Computed values

B at the coincidence interface of Mo(110) with N-terminated TiN(111) (most stable interstitial site, one solute atom per 0.98 nm², matched at 14:13 surface cells, rotated by 0.8°, TiN strained by 0.2% and -2.7%) was studied in r2SCAN (remark: not checked against measurements; an idealized interface, with no sites tried inside the TiN), where its energy change on moving the solute from an interstitial site in bulk Mo to the segregation site equals -1.64 eV.
Within r2SCAN, N at the coincidence interface of Mo(110) with Ti(0001) (one solute atom per 1.05 nm², matched at 15:14 surface cells, rotated by 0.4°, Ti strained by 1.4% and -0.6%) (remark: not checked against measurements; an idealized interface, with no sites tried inside the Ti; the partner has distorted) is found to have an impurity segregation energy at the preferred site with respect to an interstitial position in bulk Mo (negative = exothermic) of -3.91 eV.
Within PBEsol, bcc Mo symmetric tilt Σ9 (221)/[1-10] GB with O solute (areal solute density 1/0.89 nm⁻²) (remark: the same calculation in r2SCAN missed its lab check) is found to have an impurity segregation energy at the preferred site with respect to an interstitial position in bulk Mo (negative = exothermic) of -2.80 eV.
H at the Mo(110)/α-Al2O3(0001) coincidence interface with Al-terminated α-Al2O3 (one solute per 0.77 nm² of interface, lattice-matched at 11:4 surface cells with a 7.1° twist, mismatch strain of 2.4% and -3.9% taken up by Al2O3) was studied in PBEsol (remark: not checked against measurements; an idealized interface, with no sites tried inside the Al2O3; the cell's two interfaces act on each other across the thin layer), where its impurity segregation energy at the preferred site with respect to an interstitial position in bulk Mo (negative = exothermic) equals -1.21 eV.
Within PBEsol, interfacial H in the Mo(110)/SiO2(0001) coincidence interface (crystalline SiO2, α-quartz structure, O-terminated) (one solute per 1.19 nm² of interface, lattice-matched at 17:6 surface cells with a 4.7° twist, mismatch strain of -0.9% and -4.3% taken up by SiO2) (remark: not checked against measurements; an idealized interface, with no sites tried inside the SiO2; the partner has distorted) is found to have an impurity segregation energy at the preferred site with respect to an interstitial position in bulk Mo (negative = exothermic) of -1.02 eV.
Within RPBE, N at the coincidence interface of Mo(110) with β-Si3N4(0001) (one solute atom per 1.05 nm², matched at 15:2 surface cells, rotated by 19.5°, Si3N4 strained by 3.6% and 1.5%) (remark: not checked against measurements; an idealized interface, with no sites tried inside the Si3N4) is found to have an impurity segregation energy at the preferred site with respect to an interstitial position in bulk Mo (negative = exothermic) of -1.89 eV.
B at the Mo(110)/bcc Ta(110) coincidence interface (substituting on the most open Mo site, one solute atom per 0.63 nm², matched at 9:8 surface cells, rotated by 19.5°, Ta strained by 1.1% and 1.1%) was studied in r2SCAN (remark: not checked against measurements; an idealized interface, with no sites tried inside the Ta; an atom of the conductor has entered the other material), where its energy change on moving the solute from an interstitial site in bulk Mo to the segregation site equals -1.94 eV.
Within r2SCAN, nitrogen at the coincidence-lattice interface between the (110) face of Mo and the (0001) face of Ru (interstitial solute at its most stable position, 1.05 nm² of interface per solute, lattices rotated 24.7° and matched at 15:16 surface cells, imposed ruthenium strains 3% and 0.9%) (remark: not checked against measurements; an idealized interface, with no sites tried inside the Ru) is found to have an energy change on moving the solute from an interstitial site in bulk Mo to the segregation site of -0.88 eV.